Calculated properties

r2SCAN meta-GGA gives In4GaSb5 (Imm2) a lattice parameter a of 4.577 angstrom, a unit-cell edge length b of 22.89 angstrom, a lattice parameter c of 6.469 angstrom, a mass density of 5.576 g/cm^3 and a mean nearest-neighbour (NN) spacing of 2.767 angstrom.
r2SCAN+rVV10 predicts that HfNbSe$_{3}$Te (P3m1, No. 156) has a lattice parameter a of 3.668 angstrom, a lattice parameter c of 12.78 angstrom, a mass density of 7.091 g/cm^3 and a mean nearest-neighbour (NN) spacing of 2.670 angstrom.